Calculated properties

## PdCeSb [P6$_{3}$mc]
r²SCAN results
ρ$_{calc}$: 8.29 g/cm^3
energy relative to competing phases: -91 meV/atom
cohesive energy per atom: 4.73 eV/atom
electronic DOS g(E$_{F}$): 0.07 per eV per atom